First-principles data

| formula | space group | case | method | remark | result | observed |
|---|---|---|---|---|---|---|
| Ba2CoMnO6 | P4/mmm | - | revPBE | - | density of states within about 0.2 eV of the Fermi level 0.628 states/eV per atom; spin polarisation near the Fermi level 24.61 %; largest spin moment on one atom 2.491 μB | - |
| AlInN2 | Cm | - | DFT (PBEsol) | - | lowest optical phonon at the zone centre (negative if imaginary) 92.69 cm⁻¹ | - |
| Co3GeHf3Si2 | P-6 | - | DFT-LDA | - | density of states within about 0.2 eV of the Fermi level 0.676 states/eV per atom; largest spin moment on one atom 0.000 μB | - |
| B3N4Sb | Pmm2 | - | PBE+D3(BJ) | - | density of states within about 0.2 eV of the Fermi level 0.224 states/eV per atom | - |
| rhodium germanide (RhGe) | Pm-3m | - | DFT (PBE) | - | lattice constant a 3.078 Å; density 9.993 g/cm³; mean distance to the nearest neighbour 2.666 Å; shortest distance from Rh to another atom 2.666 Å | RhGe (Pnma): density = 9.7 g/cm³ (experimental, not X-ray) |
| In2GaP3 | P3m1 | - | SevenNet-l3i5 (machine-learned potential) | - | volume 24.6 Å³/atom | - |
| O4TiV | Cmmm | - | DFT-LDA | - | net moment 0.16 μB/atom | - |
| GeO2Pb | P4mm | - | DFT-LDA | - | hole mass (harmonic mean over directions) 1.099 m_e | - |
| SnGe2SiO8 | Pmmm | -2% uniaxial strain along [010] | DFT (PBE) | - | volume 9.9 Å³/atom | - |
| Mg3Zn | Pm-3m | - | DFT (PBEsol) | without LO-TO splitting | top optical phonon 282 cm-1 | - |
| HfN4Ti3 | C2/m | -1.2% equibiaxial strain in (100) | DFT (PBEsol) | - | calculated band gap 0.00 eV | - |
| Al4PAs3 | P-43m | +2% uniaxial strain along [001] | DFT (PBEsol) | - | lowest optical phonon at the zone centre (negative if imaginary) 95.12 cm⁻¹ | - |
| Fe2NiRu | P4/mmm | at a pressure of 10 GPa | DFT (PBE) | - | density of states within about 0.2 eV of the Fermi level 1.220 states/eV per atom; spin polarisation near the Fermi level -13.08 %; largest spin moment on one atom 2.277 μB | - |
| GeO7SiY2 | Cm | - | DFT (PBE) | - | lowest optical phonon at the zone centre (negative if imaginary) 92.16 cm⁻¹; mean electronic relative permittivity 3.345 | - |
| YInGa2Al2P6 | Cm | -0.8% biaxial strain in the (010) plane | DFT (PBEsol) | - | longest distance from Al to its first shell of neighbours 2.455 Å; strain normal to the (010) plane 0.621 % | - |
| Cl6CsGe2Rb | P4/mmm | - | DFT (PBEsol) | - | lattice constant a 5.186 Å; lattice constant c 10.43 Å; density 3.412 g/cm³; mean distance to the nearest neighbour 2.808 Å | - |